Calculated properties

DFT (r2SCAN) run on Be15Cu2Nb2 [R-3m, no. 166] finished: calculated density = 4.24 g cm⁻³, energy relative to the most stable decomposition products = 1 meV/atom, cohesive energy of the solid = 4.30 eV per atom, DOS at the Fermi level = 0.21 per eV per atom
DFT (r2SCAN) run on AuIrO4 [P2/m] (remark: without spin-orbit coupling) finished: calculated band gap = 0.00 eV
a fit to the RPA's screening (on r2SCAN's bands) run on defect chalcopyrite cadmium gallium telluride [I-4, no. 82] finished: inverse screening length = 1.14 Å⁻¹
hybrid DFT (HSE06) run on CCl2N2S2 [P21/m, no. 11] finished: calculated smallest direct band-gap energy Eg,dir = 2.07 eV